Simulation summary

When the gas-phase reaction RhCl3 + PH3 → Rh(PH2)Cl2 + HCl is calculated with ωB97X-D3(BJ), the distance between the newly bonded Rh and P atoms in the first product is 2.12 Å, the first-product Mayer bond order for the newly created Rh–P bond is 1.39, the first product's Hirshfeld charge on rhodium is 0.34 e, the H-Cl distance (new bond, second product) is 1.28 Å and the MBO of the newly formed H–Cl bond in product 2 is 0.99.